rev-vdW-DF2 gives an ordered monolayer of the phosphonic acid C4H11O3P (R-PO(OH)2 → RPO3* + H2, R = butyl) on bare Cu(111) (4.55 molecules per nm², 1 per cell) (remark: this kind of calculation missed its lab check; such tilts were far too large) a tail-group tilt (from surface normal) of 41 degrees.